DFT results

Task: estimate the HSE06 ΔSCF on r2SCAN+rVV10 geometries result for a surface Zr atom (bonded to 6 O, and to O of the adsorbate; 1.3 Å below the adsorbate-free surface's top heavy atom) beside intact adsorbed CF3COOH on bare monoclinic-phase ZrO2 (-111) substrate (surface concentration Γ = 0.75 nm⁻²) (remark: its lab check passed, but had no case like this; its calibration, in a metal, may not carry over; at best metastable, as a reacted form is lower; a bond of the surface opens; less sure for a transition metal in a compound).
Answer: core-level Zr 3d5/2 binding energy (from the vacuum level of the adsorbate-free surface, calibrated to one measured line) 186.93 eV